Computed values

Within r2SCAN+rVV10, the reaction Ge-Ge + HF → Ge-F + H-Ge of one molecule with one Ge-Ge bond in amorphous GeSe network (typical 2.53 Å Ge–Ge bond, attacked Ge bonded to 2 Se and 2 Ge, leaving Ge to 2 Se and 2 Ge at angles 95°, 108°, 139° to the bond, in the product) (remark: a learned potential made the glass; other bonds change too) is found to have a Ge–Ge distance between the attacked center and the leaving atom of 3.34 Å, a Ge–F distance (attacked atom to the molecule's F) of 1.82 Å, a distance between the F of the molecule and the transferred H of 2.45 Å and a Ge···H distance (leaving atom to transferred atom) of 1.89 Å.